{"compound": "gaseous LaCl2(NMe2)⁻", "system": "doublet, anion of: dichloro(dimethylamido)lanthanum", "method": "ωB97X-D3(BJ)", "La Hirshfeld charge [e]": 0.23, "Hirshfeld net atomic charge on each chlorine [e]": -0.43, "net Hirshfeld charge on the dimethylamide ligand [e]": -0.38, "net Hirshfeld spin population at the La site": 0.94, "Hirshfeld spin density on each chlorine atom": 0.01, "Hirshfeld spin population of the NMe2 group": 0.03}
{"compound": "Mo(110), with half a layer of O in threefold hollows (2×1)", "system": "N atom (bonded to 2 H and C, and to Mo of the surface) of intact adsorbed BuNH2, coverage 0.89 per nm²", "method": "RPBE ΔSCF on r²SCAN+rVV10 geometries", "remark": "its lab check passed, but had no case like this", "N 1s binding energy (referenced to the Fermi level, calibrated to one measured line) [eV]": 399.89}